DFT results

At the r2SCAN+rVV10 level, RuO₄ adsorbed on TiN(111) terminated by a complete O layer on the sites of the next N layer (molecular adsorbate, areal density 1.08 nm⁻²) (remark: an idealized termination; a bond of the surface opens) shows a shortest bond length between an O atom of the adsorbate and an Ti atom of the surface of 1.73 angstrom and a largest Δd(Ru-O) on adsorption of 0.275 angstrom.